When Cr3 P2 (Pnma) is calculated with HSE06 hybrid DFT, the calculated electronic band gap is 0.00 eV.
When Cs1 Rb1 Si1 Te3 (C2/m) is calculated with r²SCAN+rVV10, the calculated electronic band gap is 1.18 eV.
We ran HSE06 hybrid DFT on Ag1 Se2 Y1 (Cm) and found that its calculated electronic band gap is 1.50 eV.
When Br12 Ge5 Sr1 (C2/m) is calculated with r²SCAN+rVV10, the calculated electronic band gap is 2.42 eV.
We ran HSE06 hybrid DFT on Br1 Co1 S1 (Pmmn) and found that its calculated electronic band gap is 1.13 eV.
When Ag1 F6 Fr1 In1 (P-1) is calculated with r2SCAN meta-GGA, the calculated electronic band gap is 1.01 eV.
We ran r²SCAN+U on Ce2 Cl2 O7 Ta2 (C2/m) and found that its calculated electronic band gap is 1.15 eV.
We ran HSE06 hybrid DFT on Ce1 Li3 S6 U2 (C2/m) and found that its calculated electronic band gap is 0.28 eV.
We ran HSE06 hybrid DFT on Ag2 Ge1 In1 Se4 (Pmn2_1) and found that its calculated electronic band gap is 0.00 eV.
We ran HSE06 hybrid DFT on C12H17N3O2S (Pc) and found that its calculated electronic band gap is 4.46 eV.
When GaSnCl3 (R-3) is calculated with HSE06 hybrid DFT, the calculated electronic band gap is 3.77 eV.
When Mo1 Na1 O6 P1 (P2_1/c) is calculated with HSE06 hybrid DFT, the calculated electronic band gap is 4.17 eV.